DFT results

| crystal | system | method | remark | result |
|---|---|---|---|---|
| dehydrated amorphous SiO$_2$ with strained, exposed Si sites and 1.4 free OH/nm² | O atom (in CH3O3S; bonded to S; one of 2 alike) of reacted MeSO3H (split into CH3O3S (on Si) and H (on O)), adsorbate coverage of 0.69 per nm² | HSE06 ΔSCF on r²SCAN+rVV10 geometries | not checked against measurements; one small patch, and a learned potential made the glass; the surface is metastable, as it has a lower form; other products may be lower | shift in oxygen 1s binding energy from that of oxygen bonded to sulfur in methanesulfonic acid vapor -0.17 eV |
| low-density non-crystalline InGaZnO$_4$ (mass density 5.53 g/cm³) | O atom (of those within 4 Å) whose 1s level changes most at an O vacancy holding two H (charge 0) | LAK ΔSCF on r²SCAN geometries | not checked against measurements; a learned potential made the glass; some sites aren't minima in HSE06; some sites include a lasting rearrangement of the glass | avg. ΔBE(O 1s) (8 sites, vs. mean O BE of the defect-free film) -0.35 eV; O 1s core-level binding energy shift relative to the O average in the defect-free film (minimum over 8 sites) -0.94 eV; O 1s core-level binding energy shift relative to the O average in the defect-free film (maximum over 8 sites) 0.12 eV; O 1s binding energy shift scatter (1σ, 8 sites) 0.31 eV |